Calculated properties

Within PBEsol, orthorhombic TaTi₃O₈ (No. 71) is found to have an average volume per atom of 11 Å3/atom. 3R-molybdenum(IV) sulfide (No. 160) (+1% biaxial (0001) strain at constant perpendicular cell length) was studied in PBE (remark: doubtful), where its effective mass of electrons equals 0.67 mₑ. In the lab, MoS2 (P63/mmc) shows an electron mass of 0.85 m_e (approximate, electron-doped surface layer, density of order 1e13 cm-2, ARPES). Within PBEsol, monoclinic Zn₃Mg₄O₇ (No. 8) (+1.5% strain applied along the [001] axis) is found to have a computed minimum direct band gap of 2.441 eV. cubic perovskite caesium germanium chloride was studied in GLLB-SC, where its computed bandgap equals 1.6 eV. Na2LiGa3S3Se3 (P31m) (P31m order with 33% unlike pairs) was studied in PBE, where its formation energy per atom equals -0.8 eV per atom. Within AM05, monoclinic In₂Li₂SeS₃ (No. 5) is found to have a computed bandgap of 2.0 eV. orthorhombic CoCrBr₄ (No. 65) (at a pressure of 6 GPa) was studied in PBE, where its magnetic moment equals 0.2 μ_B/atom. An ultrathin sheet of BiSbTe₃ was studied in PBE+D3(BJ), where its E_vac − E_VBM equals 5.1 eV. Within HSE06@PBE, sinoite (disilicon dinitride oxide) (-1% strain applied along the [001] axis) is found to have a computed bandgap of 6.6 eV. Within HSE06@PBE, InGaSeTe (R3m) (+1.2% biaxial strain in the (0001) plane) is found to have a computed minimum direct band gap of 0.442 eV. tetragonal Zr₃HfO₈ (No. 115) (-2.4% biaxial (001) strain at constant perpendicular cell length) was studied in PBEsol+SOC, where its effective mass of electrons equals 0.83 mₑ. Within PBEsol, an ultrathin sheet of indium(II) selenide (InSe) (+0.75% in-plane biaxial strain) is found to have an average nearest-neighbor distance of 2.648 angstrom, a distance between the outermost atomic planes of 5.314 angstrom, a shortest bond length from In to its first coordination sphere of 2.648 angstrom and a maximum distance from In to its first-shell neighbors of 2.777 angstrom.